Q: What does r2SCAN+rVV10 give for huntite-type YAl$_3$(BO$_3$)$_4$?
A: The shear modulus μ is 92 GPa and the modulus of elasticity is 240 GPa.

Task: estimate the r2SCAN+U result for hexagonal Zn$_2$Mo$_3$O$_8$ in P6$_3$mc, #186.
Answer: shear modulus μ 75 GPa and modulus of elasticity 200 GPa

Task: estimate the r2SCAN meta-GGA result for hexagonal BaAu$_3$Zn$_2$ in P6/mmm, #191.
Answer: shear modulus μ 27 GPa and modulus of elasticity 73 GPa

Task: estimate the r2SCAN meta-GGA result for Sc2O in P-3m1.
Answer: shear modulus μ 75 GPa and modulus of elasticity 184 GPa

Task: estimate the DFT-LDA result for trigonal NaCu$_2$Te$_2$ in P$\bar{3}$m1, #164.
Answer: shear modulus μ 13 GPa and modulus of elasticity 35 GPa

Task: estimate the r2SCAN+rVV10 result for Sm(OH)3 in P63/m.
Answer: shear modulus μ 30 GPa and modulus of elasticity 80 GPa

Task: estimate the r2SCAN meta-GGA result for tetragonal TiSn$_2$O$_6$ in P4$_2$/mnm, #136.
Answer: shear modulus μ 104 GPa and modulus of elasticity 270 GPa

Task: estimate the r2SCAN meta-GGA result for orthorhombic FeNi$_5$ in Cmmm, #65.
Answer: shear modulus μ 105 GPa and modulus of elasticity 271 GPa

Q: What does r2SCAN meta-GGA give for orthorhombic Cd$_2$ZnSe$_2$S in Cmc2$_1$, #36?
A: The shear modulus μ is 20 GPa and the modulus of elasticity is 53 GPa.

Q: What does r2SCAN meta-GGA give for cubic La$_2$CdO$_4$ in Fd$\bar{3}$m, #227?
A: The shear modulus μ is 37 GPa and the modulus of elasticity is 100 GPa.

Q: What does r2SCAN+U give for monoclinic Li$_3$Al$_2$CrO$_6$ in C2/m, #12?
A: The shear modulus μ is 106 GPa and the modulus of elasticity is 258 GPa.

Task: estimate the r2SCAN+rVV10 result for tetragonal Ni$_3$CuBe$_2$ in P4/mmm, #123.
Answer: shear modulus μ 99 GPa and modulus of elasticity 255 GPa

Q: What does GGA-PBEsol give for orthorhombic Nd$_2$Rh$_3$Al$_9$ in Cmcm, #63?
A: The shear modulus μ is 78 GPa and the modulus of elasticity is 192 GPa.

Q: What does r2SCAN meta-GGA give for Ni2ZnB in C2/m, no. 12?
A: The shear modulus μ is 75 GPa and the modulus of elasticity is 199 GPa.

Task: estimate the r2SCAN meta-GGA result for GaAl3N4 in Pm.
Answer: shear modulus μ 127 GPa and modulus of elasticity 317 GPa

Task: estimate the r2SCAN meta-GGA result for Li2BaSiTe4 in I-42m.
Answer: shear modulus μ 15 GPa and modulus of elasticity 38 GPa